Calculated properties

A neutral oxygen interstitial (O_i) in YBaSe2F (space group P4/mmm, No. 123) (relative to the pure elements, supercell of 30 atoms) was studied in DFT (LDA) (remark: doubtful: it includes the strain energy of another functional's geometry), where its ΔE_f equals -2.03 eV.

Within DFT-PBEsol, Fe2CsSbP (space group Cmcm, No. 63) is found to have a net spin moment of 0.25 μB per atom.

Within r²SCAN+rVV10, a sheet of VSnPt2Se8 (space group C2/m) (2 layers) is found to have a net spin moment of 0.08 μB per atom.

Within DFT (LDA), SnTi2N (11-20) (space group R3m, No. 160) (7.7 Å slab) is found to have a work function Φ of 3.78 eV.